{"compound": "quartz (silica)", "space_group": "P3₂21, trigonal", "system": "B_Si–B_Si complex, charge -1, spin 1/2, about C1 symmetry, nucleus: B with 4 O at 1.43 to 1.59 Å, part of the defect, 1.59 Å from the atom with the most spin", "method": "r2SCAN on HSE06 geometries", "boron-11 quadrupole coupling constant (QCC) [MHz]": 1.07, "spin density integrated over the atom's Voronoi cell [electrons]": -0.014}
{"compound": "Hf₀.₅Zr₀.₅O₂:Sm (Pca2₁, 6.25% cation-site substitution, 1.56% of O sites vacant for charge balance)", "system": "stress-free, one quasi-random Hf15Zr15Sm2O63 cell, uniform polarization reversal with oxygen crossing the cation planes, through Pbcm", "method": "HSE06 on r2SCAN+rVV10 geometries", "remark": "not checked against measurements", "ferroelectric switching barrier [meV per formula unit]": 169.0}
{"compound": "amorphous Ga-Zn-O with Ga:Zn = 1:1", "system": "O atom (bonded to 1 Ga and 3 Zn at 1.82 to 2.33 Å), defect-free, quenched sample 2", "method": "LAK on r2SCAN geometries", "remark": "such values missed their lab check; a learned potential made the glass; the sign means little, as η is near 1", "¹⁷O quadrupolar coupling constant C_Q [MHz]": 3.25}
{"compound": "gaseous Ti(tBu)Cl3⁻", "system": "doublet, anion of: (tert-butyl)trichlorotitanium", "method": "ωB97X-D3(BJ)", "Ti Hirshfeld charge [e]": 0.29, "q_Hirshfeld(tBu) [e]": -0.32, "min. signed Hirshfeld charge on one Cl atom [e]": -0.33, "most positive Hirshfeld charge on a single Cl atom [e]": -0.31, "Hirshfeld Nα − Nβ for the Ti atom": 0.91, "Hirshfeld spin population on the tert-butyl ligand": 0.01}
{"compound": "FeCl₂(CO)(g) dissociating to FeCl₂(g) and CO(g)", "method": "CCSD(T)//ωB97X-D3(BJ)", "remark": "not checked against measurements", "dissociation energy at 0 K [eV]": 0.52}
{"compound": "SiBr₃I* on Si-terminated NbSi₂(10-12)", "method": "rev-vdW-DF2", "remark": "this method missed its lab check", "chemisorption or physisorption energy (negative if bound) [eV]": -0.69, "formation energy with HBr(g), SiH₄(g), HI(g) and H₂(g) as reference species [eV]": -3.60}
{"compound": "amorphous InGaZnO₄ cooled from the melt at 3 K/ps", "system": "O atom (bonded to 1 In, 2 Ga and 1 Zn at 1.90 to 2.39 Å), defect-free, quenched sample 8", "method": "r2SCAN with semicore states", "remark": "such values missed their lab check; a learned potential made the glass", "¹⁷O quadrupolar coupling constant C_Q [MHz]": -2.03}
{"compound": "beta-Si3N4", "space_group": "P63/m", "system": "vacancy of N next to interstitial H, charge -1, spin 1/2, on the N site with 3 Si at a mean 1.74 Å, about C1 symmetry, nucleus: Si with 1 H at 1.58 Å and 3 N at 1.74 to 1.77 Å, with the most spin", "method": "DD-PBE0 on HSE06 geometries", "remark": "this charge is never the stable one; the isotropic part lacks core polarization", "²⁹Si a_iso [MHz]": -525, "anisotropic ²⁹Si hyperfine constant b (A∥ = a + 2b) [MHz]": -32.1}